Calculated properties

Calculations on the (001) face of lanthanum oxyhydroxide (LaO(OH)) (space group P21/m) with r2SCAN yield an ionization energy of 4.98 eV.
With r²SCAN+rVV10, we obtain for the (100) surface of KSbTeSe (space group P21/c) an ionization energy of 5.32 eV.